| compound | system | method | remark | transition-state energy relative to the separated reactants [eV] | barrier height measured from the adsorbed state [eV] |
|---|---|---|---|---|---|
| amorphous SiO2 with 4.1 OH per 100 Å² of surface | reaction [C5H13O2Si]* + Mo(PhEt)2 → [C5H13O2Si]Mo(PhEt)* + PhEt (Mo(PhEt)2 = bis(ethylbenzene)molybdenum) at a full inhibitor layer of trimethoxy(propyl)silane (bound by Si(nPr)(OMe)3 + H* → SiC5H13O2* + CH4O; 2.8 per nm²), less one molecule per cell,, 1.45 nm² cell | r2SCAN+rVV10 | not checked against measurements; from a constrained structure, not a true saddle; one patch of a glass that a learned potential made; the constraint may raise the top; the slab has a lower form | 1.85 | 2.77 |